Within r²SCAN, Ru(TeO3)2 [P21/c] is found to have a mean Bader charge (Ru) of 1.92 e, a mean Bader charge (Te) of 2.37 e and a mean Bader charge (O) of -1.11 e.
Within r²SCAN, V5P3N [P63/mcm] is found to have a mean Bader charge (V) of 1.17 e, a mean Bader charge (P) of -1.43 e and a mean Bader charge (N) of -1.56 e.
Within r2SCAN+rVV10, C15H12BrNO2S [P-1, no. 2] is found to have a mean Bader charge (C) of 0.19 e, a mean Bader charge (H) of 0.05 e, a mean Bader charge (O) of -1.18 e, a mean Bader charge (N) of -1.31 e, a mean Bader charge (S) of 0.25 e and a mean Bader charge (Br) of -0.10 e.
Within r2SCAN+rVV10, Rb4Zr3Te16 [C2/c] is found to have a mean Bader charge (Rb) of 0.81 e, a mean Bader charge (Zr) of 1.71 e and a mean Bader charge (Te) of -0.52 e.
Within r2SCAN+U, RbK2PuO5 [Immm, no. 71] is found to have a mean Bader charge (Rb) of 0.87 e, a mean Bader charge (K) of 0.85 e, a mean Bader charge (Pu) of 2.72 e and a mean Bader charge (O) of -1.06 e.
La3In2Al [P-3m1] was studied in r²SCAN, where its mean Bader charge (La) equals 1.16 e, its mean Bader charge (In) equals -1.16 e and its mean Bader charge (Al) equals -1.17 e.
Within r²SCAN, TiPd5Sb [P4/mmm, no. 123] is found to have a mean Bader charge (Ti) of 1.60 e, a mean Bader charge (Pd) of -0.41 e and a mean Bader charge (Sb) of 0.46 e.
Within r²SCAN, TiNiPdZn [I-4m2] is found to have a mean Bader charge (Ti) of 1.44 e, a mean Bader charge (Ni) of -0.50 e, a mean Bader charge (Pd) of -0.96 e and a mean Bader charge (Zn) of 0.02 e.
Mg2Ni5B2As [P4/mbm] was studied in r²SCAN, where its mean Bader charge (Mg) equals 1.63 e, its mean Bader charge (Ni) equals -0.35 e, its mean Bader charge (B) equals -0.50 e and its mean Bader charge (As) equals -0.49 e.
Within r²SCAN, RbCuRuF6 [C2/c, no. 15] is found to have a mean Bader charge (Rb) of 0.94 e, a mean Bader charge (Cu) of 1.38 e, a mean Bader charge (Ru) of 1.85 e and a mean Bader charge (F) of -0.69 e.
Within r2SCAN+rVV10, Zr2Te3 [R-3, no. 148] is found to have a mean Bader charge (Zr) of 1.56 e and a mean Bader charge (Te) of -1.04 e.
NiGeAs [Pmn21, no. 31] was studied in r²SCAN, where its mean Bader charge (Ni) equals -0.07 e, its mean Bader charge (Ge) equals 0.25 e and its mean Bader charge (As) equals -0.18 e.
Within r²SCAN, ZrSnGe [Cmcm, no. 63] is found to have a mean Bader charge (Zr) of 1.39 e, a mean Bader charge (Sn) of -0.44 e and a mean Bader charge (Ge) of -0.95 e.
Within r²SCAN, NaPdHg [Imma] is found to have a mean Bader charge (Na) of 0.81 e, a mean Bader charge (Pd) of -0.49 e and a mean Bader charge (Hg) of -0.32 e.
Within r2SCAN+rVV10, Cs2PdBrCl5 [I4mm, no. 107] is found to have a mean Bader charge (Cs) of 0.87 e, a mean Bader charge (Pd) of 0.99 e, a mean Bader charge (Br) of -0.35 e and a mean Bader charge (Cl) of -0.47 e.
Within r²SCAN, RbLaTa2O7 [P4/mmm] is found to have a mean Bader charge (Rb) of 0.90 e, a mean Bader charge (La) of 2.20 e, a mean Bader charge (Ta) of 2.97 e and a mean Bader charge (O) of -1.29 e.